DFT results

HSE06 gives the interfacial O-Si⁴⁺-O hop of Ge in Si(110)/SiO2 (model D, site 28, θ(Si-O-Si) = 158°, 135°) a formation energy E_f relative to the atom in bulk crystalline Si of 4.59 eV, an energy after the jump minus energy before of -0.729 eV and an Em of 0.274 eV.
r2SCAN (VASP, relaxed) gives the Pb atom moving along O-Si⁴⁺-O around site no. 8 (Si-O-Si bridges of 129° and 153°) at the interface between Si(110) and SiO2 in structural model A under a strain of +4.0% a formation energy E_f relative to the atom in bulk crystalline Si of 2.05 eV and an energy after the jump minus energy before of -0.764 eV.
HSE06 (CP2K, on relaxed structures) predicts that Si hopping along Si⁰-Si²⁺-O at a Si(001)/SiO2 interface, model B (entry 46: Si-Si 2.34 Å, Si-O-Si 150°) at +5.6% strain has a formation energy E_f relative to the atom in bulk crystalline Si of 3.51 eV and an energy after the jump minus energy before of -0.024 eV.
HSE06+SOC gives wide sample 7 of the contact of amorphous Ti0.50(Si,Ge)0.50 on Si0.5Ge0.5 with Ge replaced by S at plane 3, site 6 (1 Ge and 3 Si neighbours) a segregation energy ΔE_seg vs. bulk of -1.33 eV and a shift in the Schottky barrier for electrons of -0.246 eV.
BEEF-vdW (VASP, free layers: 2, layers: 4) gives oxygen on Ru(0001) an energy of adsorption of oxygen at 1/4 ML surface coverage of -2.79 eV, a differential O adsorption energy from 1/4 to 1/2 ML of -2.11 eV and an incremental adsorption energy of O from 1/2 to 1 ML coverage of -1.50 eV.
PET-MAD (a learned potential) predicts that the Cu Σ17(530) GB with C interstitials at both site 2 and site 3 has a segregation energy normalized by the number of defects of -0.519 eV, a specific grain-boundary energy of 0.46 J/m2 and an excess volume of 0.456 Å.
r2SCAN (VASP) predicts that adsorbed oxygen on a single-layer Mo skin on Ag(111) has an energy of adsorption of oxygen at 1/4 ML surface coverage of -5.09 eV, a change in surface work function upon adsorption of 1/4 ML of -0.37 eV and a vertical vibrational frequency of oxygen at a coverage of 1/4 monolayer of 463 cm^-1.
CCSD(T) at the basis limit gives the insertion of BF into the H3Si–OH bond a well depth of the reactant complex of 3.59 kJ mol⁻¹, a ΔE‡ for insertion of 34.94 kJ mol⁻¹ and a reaction energy ΔE of -228.55 kJ mol⁻¹.
r2SCAN (our DFT code, free layers: 2, layers: 4) gives O adsorbed on an Ir/Pt/Ir(111) sandwich structure strained by -2.6% an energy of adsorption of oxygen at 1/4 ML surface coverage of -2.01 eV, a differential O adsorption energy from 1/4 to 1/2 ML of -1.35 eV, an incremental adsorption energy of O from 1/2 to 1 ML coverage of -0.147 eV, a change in surface work function upon adsorption of 1/4 ML of 0.18 eV and a vertical vibrational frequency of oxygen at a coverage of 1/4 monolayer of 562 cm^-1.
r2SCAN (VASP, relaxed) gives Sn_Si in the film at the a-Ti0.50Si0.50/Si interface (sample 7, site 5, neighbors: 6 Ti, 2 Si) a segregation energy ΔE_seg vs. bulk of -0.185 eV, a shift in the Schottky barrier for electrons of -0.0536 eV and an extra volume due to the impurity atom of 3.92 Å3.
CCSD(T) at the basis limit gives HF2Si–OSiF3 + 2 HF an activation energy Ea of 0.423 eV and a reaction energy of -0.176 eV.
r2SCAN (our DFT code, relaxing) gives a Σ5(310) grain boundary in Ir with C in hole 1 a segregation energy normalized by the number of defects of -1.56 eV, a specific grain-boundary energy of 0.641 J/m2 and an excess volume of 0.578 Å.
PET-MAD (a learned potential) predicts that a Σ3(111) grain boundary in Ir with its tight atom taken out, in a 6-fold cell has a segregation energy normalized by the number of defects of -0.0970 eV, a specific grain-boundary energy of 0.726 J/m2 and an excess volume of 0.272 Å.
PET-MAD (a learned potential) predicts that a Σ5(310) boundary in Cu with interstitially co-segregated O (positions 1 and 2) and C (position 3) has a segregation energy normalized by the number of defects of -0.867 eV, a specific grain-boundary energy of -1.12 J/m2 and an excess volume of 1.60 Å.
LDA (SIESTA, on a learned potential's structure, single-ζ) predicts that the Ir Σ19(331) GB with Si_Ir at the tight site has a specific resistance γR of 0.8539 fΩ m².
r²SCAN predicts that W Σ3(111) GB + F (interstitial, site 1) has a segregation energy normalized by the number of defects of -2.73 eV, a specific grain-boundary energy of 0.107 J/m2, an excess volume of 0.606 Å and a specific resistance γR of 1.677 fΩ m².